Calculated properties

With r2SCAN+U, we obtain for rhombohedral Ca4 O7 V3 in R$\bar{3}$m a gain of a spin spiral over the lowest collinear order of 9.3 meV per magnetic atom, a period of the spin spiral of 10 Å, an angle from collinear of the spiral's nearest spins that turn of 61 ° and a twist of the spin spiral of 367 ° per nm.